First-principles data

When LaAu2Ge3 (I4/mmm) is calculated with r²SCAN, the mean imaginary part of the interband dielectric function from 800 to 2500 nm is 35.
We ran r²SCAN on Ti10Si3As3 (P-62m) and found that its mean imaginary part of the interband dielectric function from 800 to 2500 nm is 37.
When Lu5Ge3 (P63/mcm) is calculated with r²SCAN, the mean imaginary part of the interband dielectric function from 800 to 2500 nm is 18.
We ran r²SCAN on Zr3AlC2 MAX phase (P63/mmc) and found that its mean imaginary part of the interband dielectric function from 800 to 2500 nm is 24.